Calculated properties

Formula & Symmetry & Theory & Incompressibility [GPa] \\
\hline
SiSeS & P2_1/c & r2SCAN+rVV10 & 19 \\